At the DFT (PBEsol) level, ZnMgLi2Rb2Se4 (space group C222, #21) shows a B_0 of 26 GPa.

At the DFT (PBEsol) level, BeMgSi2P4 (space group I-4, #82) shows a B_0 of 86 GPa.

At the DFT (PBEsol) level, Zr2BaAs2 (space group I4/mmm, #139) shows a B_0 of 51 GPa.

At the DFT-LDA level, SrPb2S3 (space group P-3m1, #164) shows a B_0 of 64 GPa.

At the HSE06 hybrid DFT level, Sr4N2HI (space group R-3m, #166) shows a B_0 of 44 GPa.

At the DFT (PBEsol) level, rock-salt ScS (space group Fm-3m) shows a B_0 of 111 GPa.

At the rVV10 level, Mo2S3Te (space group Pm, #6) shows a B_0 of 50 GPa.

According to PET-OMAD-S (machine-learned potential), BiCu2Ca2As (space group P-6m2, #187) has a B_0 of 55 GPa.

According to PET-MAD-S 1.6 (machine-learned potential), AlIn6Sb7 (space group I-4m2, #119) has a B_0 of 45 GPa.

At the PET-MAD-S 1.6 (machine-learned potential) level, MgAgInSn (space group P3m1) shows a B_0 of 48 GPa.

According to DFT (PBEsol), Na2RbCsBrCl3 (space group Cm, #8) has a B_0 of 17 GPa.

At the PET-MAD-S 1.6 (machine-learned potential) level, NbMo3 (space group Immm) shows a B_0 of 170 GPa.

At the DFT (PBEsol) level, HgCu3Ti4 (space group I4/mmm, #139) shows a B_0 of 136 GPa.

According to DFT (PBEsol), Ta2Mg2O7 (space group C2/m, #12) has a B_0 of 107 GPa.

At the PET-OMat-S (machine-learned potential) level, Ga2AlPSb2 (space group P3m1) shows a B_0 of 52 GPa.

According to HSE06 hybrid DFT, Co3HfB (space group Pm-3m, #221) has a B_0 of 245 GPa.

According to DFT (PBEsol), CdCuAgGeSe3S (space group P1, #1) has a B_0 of 63 GPa.

At the DFT (PBEsol) level, Co6GaTi2Sc3 (space group Immm, #71) shows a B_0 of 153 GPa.

According to DFT (PBEsol), AgHgSc2Au4Si4 (space group Imm2) has a B_0 of 113 GPa.

At the r2SCAN meta-GGA level, Al2Ti6O (space group Fm-3m, #225) shows a B_0 of 142 GPa.

At the MACE-MPA-0 (machine-learned potential) level, NiMoGe (space group Pnma, #62) shows a B_0 of 209 GPa.

According to DFT (PBEsol), Ga3AlN3P (space group P3m1) has a B_0 of 143 GPa.

According to MACE-MPA-0 (machine-learned potential), Be2CdZnSe4 (space group P3m1) has a B_0 of 63 GPa.

At the PET-MAD-S 1.6 (machine-learned potential) level, Au5Cd (space group P-62m) shows a B_0 of 110 GPa.